Simulation summary

Crystal & Symmetry & Functional & Result \\
\hline
NaB2PO6 & No. 78 & DFT (r2SCAN) & electronic permittivity 2.59; lowest optical vibration -48 cm⁻¹; highest vibration at Γ, with the longitudinal shift 1376 cm⁻¹ \\
HgBiSbS4 & No. 8 & DFT (r2SCAN) & electronic permittivity 8.91 \\
Tl2CdTe2 (thallium cadmium telluride) & No. 36 & DFT (r2SCAN) & electronic permittivity 10.67 \\
LiTaOCl4 & C2/m & DFT (r2SCAN) & electronic permittivity 3.92 \\
LiAlI4 (lithium aluminum iodide) & No. 7 & DFT (r2SCAN) & electronic permittivity 3.45 \\
LiUO2(BO3) & P-1 & DFT (r2SCAN) & electronic permittivity 3.51 \\
NaNO3 & No. 40 & DFT (r2SCAN) & electronic permittivity 2.20; lowest optical vibration at Γ 44 cm⁻¹; highest vibration at Γ, with the longitudinal shift 1495 cm⁻¹; mean frequency of the polar vibrations 65 cm⁻¹ \\
TbInTa2O8 (terbium indium tantalum oxide) & No. 3 & DFT (r2SCAN) & electronic permittivity 4.40; lowest optical vibration at Γ 79 cm⁻¹; highest vibration at Γ, with the longitudinal shift 823 cm⁻¹; mean frequency of the polar vibrations 145 cm⁻¹ \\
CsRbHfF6 & F-43m & DFT (r2SCAN) & electronic permittivity 2.02; lowest optical vibration at Γ -40 cm⁻¹; highest vibration at Γ, with the longitudinal shift 589 cm⁻¹ \\
Li2ZnBr4 (lithium zinc bromide) & No. 31 & DFT (r2SCAN) & electronic permittivity 2.98 \\
CsZnF3 & Pm-3m & DFT (r2SCAN) & electronic permittivity 2.64; lowest optical vibration at Γ 122 cm⁻¹; highest vibration at Γ, with the longitudinal shift 366 cm⁻¹ \\
Th2SiP6O21 & No. 176 & DFT (r2SCAN) & electronic permittivity 2.52; lowest optical vibration at Γ 35 cm⁻¹; highest vibration at Γ, with the longitudinal shift 1286 cm⁻¹ \\
brannerite-type V2MgO6 & No. 12 & DFT (r2SCAN) & electronic permittivity 4.92 \\
V2ZrO6F2 & No. 12 & DFT (r2SCAN) & electronic permittivity 3.82 \\
BeHfF6 (beryllium hafnium fluoride) & No. 1 & DFT (r2SCAN) & electronic permittivity 2.27; lowest optical vibration 102 cm⁻¹; highest vibration at Γ, with the longitudinal shift 931 cm⁻¹; total width of the hyperbolic ranges 513 cm⁻¹; lowest polar vibration 164 cm⁻¹ \\
PbGeBr2Cl2 & P21 & DFT (r2SCAN) & electronic permittivity 4.95 \\
needle-like SrHfSe3 & Pnma & DFT (r2SCAN) & electronic permittivity 7.74 \\
BeB2S4 & No. 82 & DFT (r2SCAN) & electronic permittivity 6.06; lowest optical vibration at Γ 233 cm⁻¹; highest vibration at Γ, with the longitudinal shift 734 cm⁻¹; mean frequency of the polar vibrations 570 cm⁻¹ \\
TlRbSb2Te4 & No. 166 & DFT (r2SCAN) & electronic permittivity 17.32 \\
Ac2Hf3O9 (actinium hafnium oxide) & No. 165 & DFT (r2SCAN) & electronic permittivity 4.23; lowest optical vibration at Γ 50 cm⁻¹; highest vibration at Γ, with the longitudinal shift 848 cm⁻¹; mean frequency of the polar vibrations 126 cm⁻¹ \\
NaSnN & P63mc & DFT (r2SCAN) & electronic permittivity 7.35; lowest optical vibration at Γ 38 cm⁻¹; highest vibration at Γ, with the longitudinal shift 539 cm⁻¹ \\
In2TiO5 & Pnma & DFT (r2SCAN) & electronic permittivity 4.98; lowest optical vibration at Γ 71 cm⁻¹; highest vibration at Γ, with the longitudinal shift 846 cm⁻¹; mean frequency of the polar vibrations 201 cm⁻¹ \\
LiTaO2 (lithium tantalum oxide) & No. 194 & hybrid DFT (HSE06) & electronic permittivity 7.15; lowest optical vibration at Γ 52 cm⁻¹; highest vibration at Γ, with the longitudinal shift 729 cm⁻¹ \\
CsLuCdTe3 (cesium lutetium cadmium telluride) & No. 63 & DFT (r2SCAN) & electronic permittivity 6.09 \\